## ordered Ga<sub>0.5</sub>Al<sub>0.5</sub>N (space group P3m1)
DFT (PBEsol) results
elastic Debye temperature: 728.0 K

## Mo<sub>3</sub>VS<sub>7</sub>Se (space group Cm), under 6 GPa
r2SCAN meta-GGA results
remark: doubtful
density of states within about 0.4 eV of the Fermi level: 0.235 states/eV per atom

## CdSiN2 (space group P3m1)
HSEsol results
calculated band gap: 0.42 eV

## Ca<sub>2</sub>SbPO<sub>6</sub> (space group Fm-3m), under 4 GPa
DFT (PBE) results
volume: 11.9 Å³ per atom

## ordered In<sub>0.5</sub>Al<sub>0.5</sub>Sb (space group R3m), biaxially strained by +1.5% in the (0001) plane
SCAN results
electron effective mass: 0.03 electron masses

## ordered Si<sub>0.5</sub>Ge<sub>0.5</sub> (space group C2/c), under 2 GPa
MS2 results
hole mass (harmonic mean over directions): 0.197 m_e

## TiSiC<sub>2</sub> (space group P3m1), uniaxial [1-100] strain of +3%
DFT (PBE) results
calculated band gap: 1.02 eV

## PtNiCo<sub>2</sub> (space group P4mm)
PET-OMat-S (machine-learned potential) results
formation energy: 0.03 eV per atom